First-principles data

Formula  Case  Functional  Remark  Bader charge of the reacting Ru atom at the transition state [e]  Bader charge of the reacting C atom at the transition state [e]  Bader charge of the reacting H atom at the transition state [e]
bare (0001) face of ruthenium  reaction Ru(EtCp)2 → C14H17Ru* + H* (by C-H scission; Ru(EtCp)2 = bis(ethylcyclopentadienyl)ruthenium) at a full inhibitor layer of benzenethiol (bound by PhSH → C6H5* + S* + ½ H2; 1.9 per nm²), less one molecule per cell,, 1.57 nm² cell  r2SCAN+rVV10  an unconfirmed saddle; the inhibitors move aside, over an unknown barrier  0.11  -0.27  0.02